First-principles data

Task: estimate the r2SCAN meta-GGA result for AlB2-type yttrium diboride.
Answer: density 5.04 g/cm³, cohesive energy 6.13 eV/atom and states at Fermi level 0.285 per eV per atom
When it is measured, the density is 5.05 g/cm³ (AlB2 type, calculated from lattice parameters).

Q: What does r2SCAN meta-GGA give for BaBi2O6 [P-31m]?
A: The density is 6.86 g/cm³, the energy above competing phases is -9 meV/atom and the cohesive energy is 4.10 eV/atom.

Task: estimate the r2SCAN+U result for Ni3HgO4 [P-3m1].
Answer: density 8.43 g/cm³ and energy above competing phases 24 meV/atom

Q: What does optB86b-vdW give for GeSi2Te3 [R3m]?
A: The density is 5.20 g/cm³, the energy above competing phases is 72 meV/atom and the states at Fermi level is 0.06 per eV per atom.